SiH<sub>3</sub>SiH<sub>2</sub>SiH<sub>2</sub>(ads) on (Ni,Si)-terminated NiSi(111) with CO(ads) already present at 8.6 nm⁻², surface cell area 1.16 nm² | rev-vdW-DF2 (remark: the surface itself rearranges; the layer rearranges into a higher form than its reference, and a lower one may exist) | q<sub>Bader</sub>(ads): 0.22 e | work function change upon adsorption, ΔΦ: -0.28 eV | harmonic ν<sub>max</sub> of the adsorbate: 2181 cm⁻¹
CHCHNH(ads) on NiAl(100) with Al termination | rev-vdW-DF2 | q<sub>Bader</sub>(ads): -1.74 e | work function change upon adsorption at one adsorbate per 1.0 nm²: -0.57 eV | harmonic ν<sub>max</sub> of the adsorbate: 3346 cm⁻¹
CHC(O)CCO_ads on iridium (100) | rev-vdW-DF2 | q<sub>Bader</sub>(ads): -0.64 e | work function change upon adsorption at one adsorbate per 1.19 nm²: 0.58 eV | harmonic ν<sub>max</sub> of the adsorbate: 2979 cm⁻¹
NO adsorbed on hydroxylated β-Ga<sub>2</sub>O<sub>3</sub>(010) with 5.8 terminal OH and 5.8 bridging OH per nm², 0.73 intact molecules per nm² | r2SCAN+rVV10 | total Bader charge summed over the adsorbate atoms, net of nuclear charge: -0.02 e | vacuum level shift upon adsorption: -0.07 eV | adsorbate spin magnetic moment from Hirshfeld partitioning (absolute value): 0.90 μ_B
Mo(CO)6 adsorbed on 4H-SiC(0001), with one H on each top Si atom, coverage 1.02 per nm², intact | r2SCAN+rVV10 | total Bader charge summed over the adsorbate atoms, net of nuclear charge: -0.02 e | vacuum level shift upon adsorption: -0.02 eV
SiH<sub>3</sub>CH<sub>3</sub> adsorbed on (112)-oriented, Si-terminated tetragonal MoSi<sub>2</sub> after prior adsorption of 6.5 Br atoms/nm², surface cell area 1.24 nm² | rev-vdW-DF2 (remark: the surface itself rearranges; the layer has a lower arrangement that the search missed) | q<sub>Bader</sub>(ads): -0.01 e | work function change upon adsorption, ΔΦ: -0.08 eV | harmonic ν<sub>max</sub> of the adsorbate: 3023 cm⁻¹
MgCp2 adsorbed on bare GaN(10-10), 1.01 intact molecules per nm² | r2SCAN+rVV10 (remark: partly dissociated, with a bond stretched by over 18%) | total Bader charge summed over the adsorbate atoms, net of nuclear charge: 0.46 e | vacuum level shift upon adsorption: -0.85 eV
acetylacetone (enol) adsorbed on bare Si(111), with adatoms and rest atoms (2×2), coverage 0.65 per nm², intact | r2SCAN+rVV10 (remark: at best metastable, as a reacted form is lower in r2SCAN+rVV10; some Bader basins are ill defined) | total Bader charge summed over the adsorbate atoms, net of nuclear charge: -1.37 e
HCOOH adsorbed on the Ru(0001) surface precovered with 2.9 × 10^14 CH<sub>2</sub>CHCH<sub>2</sub>/cm², surface cell area 1.02 nm² | rev-vdW-DF2 | q<sub>Bader</sub>(ads): -0.14 e | work function change upon adsorption, ΔΦ: -0.21 eV | harmonic ν<sub>max</sub> of the adsorbate: 2975 cm⁻¹
CH<sub>3</sub>C(CH)OH adsorbed on Al/Cu-terminated η2-CuAl(001) (axes b < c < a) | rev-vdW-DF2 (remark: some starts fell apart, so it may be short-lived) | q<sub>Bader</sub>(ads): -0.92 e | work function change upon adsorption at one adsorbate per 1.23 nm²: -0.27 eV | harmonic ν<sub>max</sub> of the adsorbate: 3125 cm⁻¹
SiH<sub>3</sub> adsorbed on the Rh(211) surface with 1.7 preadsorbed acetylacetonate ligands per nm², 1.78 nm² cell, acac: acetylacetonate | rev-vdW-DF2 (remark: an adsorbed state may be short-lived) | q<sub>Bader</sub>(ads): 0.59 e | work function change upon adsorption, ΔΦ: 0.07 eV | harmonic ν<sub>max</sub> of the adsorbate: 1640 cm⁻¹
Pt(PF3) adsorbed on Si-terminated PtSi(011) (axes b < a < c) precovered with 10.1 Si per nm², 1.58 nm² cell | rev-vdW-DF2 | q<sub>Bader</sub>(ads): -0.95 e | work function change upon adsorption, ΔΦ: 0.18 eV | harmonic ν<sub>max</sub> of the adsorbate: 824 cm⁻¹
GaEt3 adsorbed on fluorinated bixbyite In2O3(111), with 3.4 bridging F per nm², 0.56 intact molecules per nm² | r2SCAN+rVV10 (remark: at best metastable, as a reacted form is lower in r2SCAN+rVV10) | total Bader charge summed over the adsorbate atoms, net of nuclear charge: 0.07 e | vacuum level shift upon adsorption: -0.12 eV
atomic Ir adsorbed on Si-terminated IrSi(011) (axes b < a < c) precovered with 5.1 F per nm², surface cell area 1.57 nm² | rev-vdW-DF2 (remark: the surface itself rearranges) | q<sub>Bader</sub>(ads): -0.86 e | work function change upon adsorption, ΔΦ: -0.14 eV | harmonic ν<sub>max</sub> of the adsorbate: 153 cm⁻¹
atomic Si adsorbed on Si-terminated Mo3Si(110) precovered with 17.7 F per nm², surface cell area 1.35 nm² | rev-vdW-DF2 (remark: the surface itself rearranges; the layer rearranges into a higher form than its reference, and a lower one may exist; an adsorbed state may be short-lived) | q<sub>Bader</sub>(ads): 0.11 e | work function change upon adsorption, ΔΦ: -0.04 eV | harmonic ν<sub>max</sub> of the adsorbate: 358 cm⁻¹
SiI2OCH(CH3)2 adsorbed on Si/Ti-terminated Ti5Si3(0001) | rev-vdW-DF2 (remark: the program warned about an electronic state; some starts fell apart, so it may be short-lived) | q<sub>Bader</sub>(ads): -0.83 e | work function change upon adsorption at one adsorbate per 1.44 nm²: -0.43 eV | harmonic ν<sub>max</sub> of the adsorbate: 3022 cm⁻¹